Simulation summary

compound & space group & case & method & remark & result \\
\hline
MgZnSeS & R3m & Se vacancy & DD-RSH-CAM & - & (+2/0) defect level above the top of the valence band 2.26 eV; (+2/0) defect level below the bottom of the conduction band 1.61 eV; (0/−1) defect level above the top of the valence band 3.41 eV; (0/−1) defect level below the bottom of the conduction band 0.45 eV; (−1/−2) defect level above the top of the valence band 3.55 eV; (−1/−2) defect level below the bottom of the conduction band 0.31 eV \\
orthorhombic HfSrO3 & Pnma, No. 62 & migration of the Sr vacancy, ion charge: 2, path: the easiest that leads in all three directions & r2SCAN on a learned potential's paths & - & migration barrier Em for 3D percolation 3.56 eV \\
monoclinic HfO2 & P21/c & Nb on Hf's site next to Zr on Hf's site & HSE06 hybrid DFT & - & association energy for Nb_Hf• + Zr_Hf× → (Nb_Hf–Zr_Hf)• (energy released on pairing) 0.01 eV; association energy for Nb_Hf× + Zr_Hf× → (Nb_Hf–Zr_Hf)× (energy released on pairing) 0.01 eV; association energy for Nb_Hf′ + Zr_Hf× → (Nb_Hf–Zr_Hf)′ (energy released on pairing) 0.03 eV \\
tetragonal Bi4AgF13 & I-4, No. 82 & interstitial H (H_i) & r2SCAN with HSE06 band edges & - & (+1/−1) defect level above the top of the valence band 3.49 eV; (+1/−1) defect level below the bottom of the conduction band 2.18 eV \\
triclinic FeAg3F8 & P1, No. 1 & - & r2SCAN meta-GGA & - & theoretical lowest direct bandgap 0.40 eV \\
orthorhombic SrBa2As4(101) surface & Fdd2, No. 43 & terminated by 2 As over Sr, from the bulk band edges & r2SCAN+rVV10 & - & EA 3.14 eV \\
orthorhombic SmCsSiS4 & P212121, No. 19 & Al-on-Si substitution (AlSi) & r2SCAN+rVV10 with HSE06 band edges & - & zero-phonon transition energy for electron capture by the q = 0 defect 2.86 eV; E_rel (e⁻ capture at q = 0) 1.08 eV; average phonon energy for electron capture in charge state 0 29 meV; lower limit on the Huang–Rhys factor for electron capture by a center of charge 0 37.2; classical ΔEb for nonradiative electron capture at charge 0 0.74 eV; luminescence band maximum for radiative capture of an electron by the defect with charge 0 1.78 eV \\
monoclinic Ga7InN8 & Cm, No. 8 & N on the Ga site (NGa), 4b site (0.34, 0.25, 0.17) & r2SCAN with HSE06 band edges & further charges may be stable & (+2/+1) defect level above the top of the valence band 0.98 eV; (+2/+1) defect level below the bottom of the conduction band 1.71 eV; (+1/0) defect level above the top of the valence band 1.17 eV; (+1/0) defect level below the bottom of the conduction band 1.52 eV; (0/−1) defect level above the top of the valence band 2.08 eV; (0/−1) defect level below the bottom of the conduction band 0.61 eV \\